Calculated properties

According to r²SCAN, a Zn atom (bonded to 4 O; 3.24 Å from the defect) at interstitial H (charge -1; as a hydroxyl; nearest metals Ga at 2.5 Å, Zn at 2.6 Å, Zn at 2.7 Å, Zn at 2.8 Å and Ga at 2.8 Å) in Ga-Zn-O in the amorphous phase (Ga:Zn at. ratio 1:2) (remark: not checked against measurements; a learned potential made the glass; metals trap two of the electrons, and in HSE06 such forms are almost never as stable as charge +1; without the cell's charged background, about 0.2 eV higher per unit of positive charge; with the core hole its sign may differ) has an initial-state Zn 1s core-level binding energy shift relative to the Zn average in the defect-free film of -0.14 eV and a Zn 1s binding energy shift without final-state effects, relative to the same atom in the absence of the defect of -0.02 eV.

At the r²SCAN level, a Zn atom (bonded to 4 O; to 5 O without the defect; 2.01 Å from the defect) at an O vacancy with one H 2.4 Å away (charge -1; as H on metal; the missing O was bonded to 1 In and 3 Zn; the metals nearest to the vacant site are In at 1.7 Å, Zn at 1.8 Å, Zn at 2.0 Å, Zn at 2.3 Å and In at 3.3 Å) in In-Zn-O in the amorphous phase (In:Zn at. ratio 1:3) (remark: not checked against measurements; a learned potential made the glass; it may ionize in a larger cell; metals trap two of the electrons, and in HSE06 such forms are almost never as stable as charge +1; without the cell's charged background, about 0.2 eV higher per unit of positive charge; with the core hole its sign may differ) shows an initial-state Zn 1s core-level binding energy shift relative to the Zn average in the defect-free film of 0.21 eV and a Zn 1s binding energy shift without final-state effects, relative to the same atom in the absence of the defect of 0.57 eV.

According to r²SCAN, a Zn atom (bonded to 4 O; 3.82 Å from the defect) at interstitial H (charge +1; as a hydroxyl; nearest metals Zn at 2.3 Å, Zn at 2.3 Å, Zn at 2.5 Å, Zn at 2.6 Å and Zn at 2.6 Å) in amorphous Ga-Zn oxide (Ga:Zn = 1:5) (remark: not checked against measurements; a learned potential made the glass; without the cell's charged background, about 0.2 eV higher per unit of positive charge; with the core hole its sign may differ) has an initial-state Zn 1s core-level binding energy shift relative to the Zn average in the defect-free film of -0.20 eV and a Zn 1s binding energy shift without final-state effects, relative to the same atom in the absence of the defect of 0.07 eV.

According to r²SCAN, a Zn atom (neighbours O at 1.92, 2.00 and 2.06 Å; H at 1.59 Å; nearest metal Ga at 2.83 Å; 1.59 Å from the defect) at an O vacancy holding two H (charge 0; as two H on metals; the missing O was bonded to 2 Ga and 1 Zn; nearest metals Ga at 1.8 Å, Ga at 1.9 Å, Zn at 2.4 Å, Zn at 2.6 Å and Ga at 3.4 Å) in Ga-Zn-O in the amorphous phase (Ga:Zn at. ratio 1:1) (remark: not checked against measurements; a learned potential made the glass; includes a lasting rearrangement of the glass; with the core hole its sign may differ) has an initial-state Zn 1s core-level binding energy shift relative to the Zn average in the defect-free film of 0.86 eV and a Zn 1s binding energy shift without final-state effects, relative to the same atom in the absence of the defect of 0.60 eV.

At the r²SCAN level, a Zn atom (neighbours O at 1.86, 1.87 and 1.97 Å; nearest metal Zn at 2.91 Å; 2.49 Å from the defect) at an O vacancy (charge +2; the missing O was bonded to 4 Zn; nearest metals Zn at 1.9 Å, Zn at 2.2 Å, Zn at 2.5 Å, Zn at 2.5 Å and Zn at 3.3 Å) in amorphous In-Zn oxide (In:Zn = 1:5) (remark: not checked against measurements; a learned potential made the glass; without the cell's charged background, about 0.2 eV higher per unit of positive charge; with the core hole its sign may differ) shows an initial-state Zn 1s core-level binding energy shift relative to the Zn average in the defect-free film of 1.25 eV and a Zn 1s binding energy shift without final-state effects, relative to the same atom in the absence of the defect of 1.17 eV.

According to r²SCAN, a Zn atom (bonded to 4 O; 3.67 Å from the defect) at an O vacancy holding one H (charge -1; as H on metal; the missing O was bonded to 2 Ga and 1 Zn; nearest metals Ga at 1.5 Å, Ga at 1.5 Å, Zn at 2.0 Å, Zn at 3.8 Å and In at 3.8 Å) in am-InGaZnO4 (remark: not checked against measurements; a learned potential made the glass; metals trap two of the electrons, and in HSE06 such forms are almost never as stable as charge +1; without the cell's charged background, about 0.2 eV higher per unit of positive charge; with the core hole its sign may differ) has an initial-state Zn 1s core-level binding energy shift relative to the Zn average in the defect-free film of -0.39 eV and a Zn 1s binding energy shift without final-state effects, relative to the same atom in the absence of the defect of 0.04 eV.

According to r²SCAN, a Zn atom (bonded to 4 O; 3.19 Å from the defect) at an O vacancy (charge +2; the missing O was bonded to 2 In and 1 Zn; nearest metals In at 2.1 Å, Zn at 2.2 Å, In at 2.3 Å, Zn at 2.6 Å and Zn at 3.2 Å) in In-Zn-O in the amorphous phase (In:Zn at. ratio 1:2) (remark: not checked against measurements; a learned potential made the glass; without the cell's charged background, about 0.2 eV higher per unit of positive charge; with the core hole its sign may differ) has an initial-state Zn 1s core-level binding energy shift relative to the Zn average in the defect-free film of 0.46 eV and a Zn 1s binding energy shift without final-state effects, relative to the same atom in the absence of the defect of 0.38 eV.

At the r²SCAN level, a Zn atom (with a share of the trapped electrons; neighbours O at 2.01, 2.04 and 2.14 Å; nearest metal In at 2.67 Å; 4.14 Å from the defect) at an O vacancy holding one H (charge -1; as H on metal; the missing O was bonded to 3 In; nearest metals In at 2.1 Å, In at 2.6 Å, In at 2.6 Å, Ga at 2.6 Å and Ga at 3.1 Å) in amorphous In-Ga-Zn oxide (In:Ga:Zn = 2:1:3) (remark: not checked against measurements; a learned potential made the glass; the structure isn't a minimum in HSE06; it may ionize in a larger cell; metals trap two of the electrons, and in HSE06 such forms are almost never as stable as charge +1; without the cell's charged background, about 0.2 eV higher per unit of positive charge; with the core hole its sign may differ) shows an initial-state Zn 1s core-level binding energy shift relative to the Zn average in the defect-free film of 0.34 eV and a Zn 1s binding energy shift without final-state effects, relative to the same atom in the absence of the defect of 0.29 eV.

According to r²SCAN, a Zn atom (bonded to 4 O; 3.16 Å from the defect) at an O vacancy holding two H (charge 0; as two H on metals; the missing O was bonded to 4 Zn; nearest metals Zn at 1.8 Å, Zn at 2.1 Å, Zn at 2.4 Å, Zn at 2.8 Å and Ga at 3.4 Å) in amorphous indium gallium zinc oxide with an atomic ratio of In:Ga:Zn = 1:3:6 (remark: not checked against measurements; a learned potential made the glass; with the core hole its sign may differ) has an initial-state Zn 1s core-level binding energy shift relative to the Zn average in the defect-free film of 0.14 eV and a Zn 1s binding energy shift without final-state effects, relative to the same atom in the absence of the defect of 0.05 eV.

At the r²SCAN level, a Zn atom (bonded to 3 O; to 4 O without the defect; 1.58 Å from the defect) at an O vacancy (charge 0; the missing O was bonded to 1 In and 3 Zn; nearest metals Zn at 1.5 Å, Zn at 1.6 Å, Zn at 1.6 Å, In at 2.4 Å and Zn at 3.6 Å) in amorphous In-Ga-Zn oxide (In:Ga:Zn = 1:1:4) (remark: not checked against measurements; a learned potential made the glass; with the core hole its sign may differ) shows an initial-state Zn 1s core-level binding energy shift relative to the Zn average in the defect-free film of 1.15 eV and a Zn 1s binding energy shift without final-state effects, relative to the same atom in the absence of the defect of 0.60 eV.

According to r²SCAN, a Zn atom (bonded to 4 O and 1 H; to 4 O without the defect; 1.74 Å from the defect) at an O vacancy holding two H (charge 0; as two H on metals; the missing O was bonded to 3 Ga; nearest metals Ga at 1.8 Å, Ga at 2.1 Å, Ga at 2.2 Å, Ga at 3.1 Å and Zn at 3.4 Å) in Ga-Zn-O in the amorphous phase (Ga:Zn at. ratio 5:1) (remark: not checked against measurements; a learned potential made the glass; with the core hole its sign may differ) has an initial-state Zn 1s core-level binding energy shift relative to the Zn average in the defect-free film of 0.41 eV and a Zn 1s binding energy shift without final-state effects, relative to the same atom in the absence of the defect of 0.01 eV.

At the r²SCAN level, a Zn atom (bonded to 5 O; 2.46 Å from the defect) at interstitial H (charge -1; as a hydroxyl; nearest metals Ga at 2.4 Å, Zn at 2.5 Å, Zn at 2.7 Å, Ga at 3.2 Å and Ga at 3.2 Å) in Ga-Zn-O in the amorphous phase (Ga:Zn at. ratio 2:1) (remark: not checked against measurements; a learned potential made the glass; metals trap two of the electrons; without the cell's charged background, about 0.2 eV higher per unit of positive charge; with the core hole its sign may differ) shows an initial-state Zn 1s core-level binding energy shift relative to the Zn average in the defect-free film of 0.11 eV and a Zn 1s binding energy shift without final-state effects, relative to the same atom in the absence of the defect of -0.31 eV.